## NaAuI6 in P-1
DFT-PBEsol results
bulk modulus B: 8 GPa

## InAlSb2 in R3m
mBJ results
calculated band gap E_g: 1.00 eV

## Ag₂SSnTe₃Zn in Cm, biaxial ε_∥ = -1%, (001) plane
PBE0 results
calculated band gap E_g: 1.07 eV

## BiC₂HgZr₄ in P-6m2
LAK results
density of states within about 0.2 eV of the Fermi energy: 0.492 states/eV per atom

## AlGa₄InO₁₂Sc₂ in C2, +2% strain along the [100] axis, no transverse cell relaxation
DFT-PBEsol results
remark: doubtful
hole eff. mass (directional harmonic avg.): 2.365 m_e

## ZnCd5Se3Te3 in Pm
DFT-HSE06 results
volume per atom: 31.0 Å³/atom

## Al₆SSe₅ in P3m1, at a pressure of 1.5 GPa
HSE06+D3 results
electron effective mass: 0.43 m_e

## AgAuBi₂Sr₂ in P-4m2
DFT-HSE06 results
volume per atom: 30.5 Å³/atom

## Al₂FeRh₃ in P4/mmm
PET-OMat-S (machine-learned potential) results
volume per atom: 13.5 Å³/atom

## I₂MgO₂Sr₂ in C2/m, biaxial ε_∥ = +2%, (001) plane
PET-OMat-S (machine-learned potential) results
strain energy E_s: 4.994 meV per atom
mean biaxial stress (tension positive): 1.524 GPa

## Co₂Fe₂Ni₃ in Cm, in the unit cell of Co₂Pd₂Ni₃
HISS results
density of states within about 0.2 eV of the Fermi energy: 0.202 states/eV per atom
electron spin polarization in an energy window around E_F: 5.80 %
largest atomic spin magnetic moment: 3.323 Bohr magnetons

## GeMoSi₂Ti₄ in Imm2, biaxial ε_∥ = -1.2%, (001) plane
HISS results
calculated band gap E_g: 0.00 eV